## monoclinic Na2NdBiTe4 (P2/m)
r2SCAN+rVV10 results
electron effective mass m_e* along the b direction: 0.15 m_e
electron effective mass along the a axis: 0.34 m_e
conduction-band effective mass normal to the (001) plane: 0.53 m_e

## C10H10Cl2HgN6O2 (P-1)
r2SCAN+rVV10 results
electron effective mass at 17° from [1−10]: 6.8 m_e
electron effective mass at 16° from [110]: 11 m_e
electron effective mass m_e* at 10° from the (001) normal: 18 m_e

## Y2Te3 (C2/m)
r2SCAN+rVV10 results
electron effective mass at 2° from [101]: 0.29 m_e
electron effective mass m_e* along the b direction: 0.30 m_e
electron effective mass at 3° from [10−1]: 0.53 m_e

## orthorhombic Fr4AuCl3 (Cmmm)
r2SCAN+rVV10 results
electron effective mass along the c axis: 0.44 m_e
electron effective mass along the a axis: 0.47 m_e
electron effective mass m_e* along the b direction: 1.6 m_e